{"formula": "elementary step cyclo[CCCH2CHCCHCHCH]* + O* -> cyclo[CCCHCHCCHCHCH]* + OH* on the Rh(100) surface", "xc": "rev-vdW-DF2", "remark": "this method missed its lab check", "Ea relative to separately adsorbed reactants [eV]": 1.13}